DFT-r2SCAN predicts that Ru$_2$WTi [No. 123] (lattice fixed to that of TiNbRu$_2$) has a density of states within about 0.2 eV of the Fermi energy of 0.843 states/eV per atom and a Fermi velocity averaged over the Fermi surface of 3.387 10⁵ m/s.
PBE+SOC predicts that Sn$_2$CdCa [No. 123] (+2.4% biaxial strain in (001), no Poisson relaxation) has a density of states within about 0.2 eV of the Fermi energy of 0.428 states/eV per atom.
DFT-PBE gives Nb3Mo3AgAl [Pmm2] (+2.4% uniaxial strain along [010]) a density of states within about 0.2 eV of the Fermi energy of 1.081 states/eV per atom.
rSCAN gives SbBN2 [P-6m2] a density of states within about 0.2 eV of the Fermi energy of 0.387 states/eV per atom.
DFT-PBE predicts that SrFePt [Imma] (-1.2% uniaxial strain along [100]) has a density of states within about 0.2 eV of the Fermi energy of 0.699 states/eV per atom, a degree of spin polarisation around E$_F$ of -54.13 % and a max. atomic spin moment m$_s$ of 2.802 Bohr magnetons.
PW91 predicts that TaZrN$_2$ [No. 187] has a density of states within about 0.2 eV of the Fermi energy of 0.374 states/eV per atom and a Fermi velocity averaged over the Fermi surface of 4.399 10⁵ m/s.
revPBE predicts that WNb [No. 221] has a density of states within about 0.2 eV of the Fermi energy of 0.632 states/eV per atom and a Fermi velocity averaged over the Fermi surface of 7.651 10⁵ m/s.
rev-vdW-DF2 predicts that ZrReSe4 [P-6m2] (+1.6% uniaxial strain along [11-20]) has a density of states within about 0.2 eV of the Fermi energy of 0.592 states/eV per atom.
DFT-PBEsol gives Sn$_2$Cu$_3$Pd$_3$ [No. 25] a density of states within about 0.2 eV of the Fermi energy of 0.379 states/eV per atom.
MS2 gives a freestanding sheet of TaSe$_2$ a density of states within about 0.2 eV of the Fermi energy of 0.777 states/eV per atom.
LAK gives B$_5$N$_3$As$_2$ [No. 44] a density of states within about 0.2 eV of the Fermi energy of 0.015 states/eV per atom.
DFT-r2SCAN predicts that Zr$_2$Sn$_2$CGe$_3$ [No. 160] has a density of states within about 0.2 eV of the Fermi energy of 0.334 states/eV per atom.
DFT (LDA) predicts that B20 MnSi [No. 198] has a density of states within about 0.2 eV of the Fermi energy of 0.654 states/eV per atom, a degree of spin polarisation around E$_F$ of -42.58 % and a max. atomic spin moment m$_s$ of 1.067 Bohr magnetons. Measurements on MnSi (P213) find an ordered moment of 0.4 μB (B20, for Mn, approximate, helical ordered state).
RPBE gives SiC [No. 51] (at p = 2 GPa) a density of states within about 0.2 eV of the Fermi energy of 0.195 states/eV per atom and a Fermi velocity averaged over the Fermi surface of 8.125 10⁵ m/s.
LDA (VWN) gives fluorite-type CoSi$_2$ (at p = 5 GPa) a density of states within about 0.2 eV of the Fermi energy of 0.329 states/eV per atom and a Fermi velocity averaged over the Fermi surface of 7.689 10⁵ m/s.
DFT-PBEsol predicts that Mn$_2$PtRu [No. 216] (lattice fixed to that of FePtMn$_2$) (remark: doubtful) has a density of states within about 0.2 eV of the Fermi energy of 1.429 states/eV per atom, a Fermi velocity averaged over the Fermi surface of 2.614 10⁵ m/s, a degree of spin polarisation around E$_F$ of 6.50 % and a max. atomic spin moment m$_s$ of 2.403 Bohr magnetons.
DFT (LDA) gives Sb2RuCoO6 [P4mm] a density of states within about 0.2 eV of the Fermi energy of 0.500 states/eV per atom and a max. atomic spin moment m$_s$ of 0.000 Bohr magnetons.
DFT (LDA) predicts that InCuCo [No. 156] (-0.5% (0001) biaxial strain) has a density of states within about 0.2 eV of the Fermi energy of 0.727 states/eV per atom, an E$_{strained}$ − E$_{unstrained}$ of 0.794 meV/atom and a half-trace of the in-plane stress tensor (compression negative) of -1.731 GPa.
DFT-PBEsol gives a freestanding sheet of TiWSe$_3$Te (under an in-plane biaxial strain of +1.5%) a density of states within about 0.2 eV of the Fermi energy of 0.583 states/eV per atom.
PBE+D3+SOC predicts that half-Heusler SnAuMg (+2.4% [110] uniaxial strain) has a density of states within about 0.2 eV of the Fermi energy of 0.338 states/eV per atom and a Fermi velocity averaged over the Fermi surface of 9.308 10⁵ m/s.
LDA (VWN) predicts that AuCu3-type Sn$_3$Y (lattice fixed to that of YPb$_3$) (remark: doubtful) has a density of states within about 0.2 eV of the Fermi energy of 0.528 states/eV per atom and a Fermi velocity averaged over the Fermi surface of 6.589 10⁵ m/s.
DFT-PBE predicts that MoSiC2 [P63mc] (+2% uniaxial strain along [0001]) has a density of states within about 0.2 eV of the Fermi energy of 0.445 states/eV per atom.
DFT-PBE gives TiP-type ZrAs [P63/mmc] a density of states within about 0.2 eV of the Fermi energy of 0.310 states/eV per atom.
DFT-PBEsol predicts that WVS3Te [P3m1] (on the lattice of WMoS3Te) has a density of states within about 0.2 eV of the Fermi energy of 0.479 states/eV per atom, a degree of spin polarisation around E$_F$ of -34.76 % and a max. atomic spin moment m$_s$ of 0.523 Bohr magnetons.
DFT-PBEsol gives Al$_2$NbTi [No. 47] a density of states within about 0.2 eV of the Fermi energy of 0.661 states/eV per atom and a Fermi velocity averaged over the Fermi surface of 3.886 10⁵ m/s.
DFT-r2SCAN gives Nb6CoCu [Pm-3] (+1.6% uniaxial strain along [001]) a density of states within about 0.2 eV of the Fermi energy of 0.865 states/eV per atom, an E$_{strained}$ − E$_{unstrained}$ of 3.926 meV/atom and a uniaxial tensile stress (negative in compression) of 4.885 GPa.
DFT-PBE gives Li2RhGa [F-43m] a density of states within about 0.2 eV of the Fermi energy of 0.342 states/eV per atom, a Fermi velocity averaged over the Fermi surface of 7.607 10⁵ m/s, a polarization-averaged intraband plasma energy of 6.333 eV and a ρ × λ (directional average) of 9.849 10⁻¹⁶ Ω m².
RPBE predicts that NbTa$_5$N$_3$ [No. 8] (+2% (001) biaxial strain) has a density of states within about 0.2 eV of the Fermi energy of 0.374 states/eV per atom.
LAK gives WHfO$_4$ [No. 65] a density of states within about 0.2 eV of the Fermi energy of 0.678 states/eV per atom.
DFT-PBEsol gives NbTiC$_2$ [No. 166] a density of states within about 0.2 eV of the Fermi energy of 0.314 states/eV per atom, a Fermi velocity averaged over the Fermi surface of 6.210 10⁵ m/s, a polarization-averaged intraband plasma energy of 5.751 eV, a ħω_p,ab of 5.703 eV, an intraband plasma frequency ω$_p$ (E ∥ c) of 5.846 eV and a ρ × λ (directional average) of 9.965 10⁻¹⁶ Ω m².
r2SCAN+D3(BJ) predicts that InS [No. 194] (wurtzite-type initial configuration) has a density of states within about 0.2 eV of the Fermi energy of 0.465 states/eV per atom and a Fermi velocity averaged over the Fermi surface of 5.869 10⁵ m/s.
r2SCAN+rVV10 predicts that SnNiAg$_2$ [No. 225] has a density of states within about 0.2 eV of the Fermi energy of 0.473 states/eV per atom and a Fermi velocity averaged over the Fermi surface of 6.953 10⁵ m/s.